DFT results

Within r2SCAN+rVV10, orthorhombic CuSSrTe2Y [Cmcm, #63] is found to have an electron density-of-states effective mass of 0.50 mₑ, an electron effective density of states (Nc) at 300 K of 8.8e+18 cm⁻³, a spacing of the two lowest CBs of 0.54 eV, a m$_h$ of 0.54 mₑ, a valence-band density-of-states effective mass of 0.81 mₑ and an effective valence band density of states (300 K) of 1.8e+19 cm⁻³.